Simulation summary

At the r2SCAN shifted to the HSE06 gap level, K2AcPuO6 (P21/c) shows a long-wavelength index of refraction of 2.07, an ε_inf of 4.28, a 589 nm refractive index of 2.17, a zero-frequency electronic birefringence Δn(0) of 0.002, a birefringence at a wavelength of 589 nm of 0.002 and a V_d of 13. According to r2SCAN+rVV10, cubic Fr₂AgSbCl₆ (Fm-3m) has an electric field gradient (EFG) V_zz at francium nuclei of 0.00 ×10²¹ V/m², an electric field gradient (EFG) V_zz at silver nuclei of 0.00 ×10²¹ V/m², an electric field gradient (EFG) V_zz at antimony nuclei of 0.00 ×10²¹ V/m², an electric field gradient (EFG) V_zz at chlorine nuclei of 13.4 ×10²¹ V/m², an EFG asymmetry parameter η at the Cl site of 0.00 and a magnitude of C_Q(Cl) of 26.4 MHz.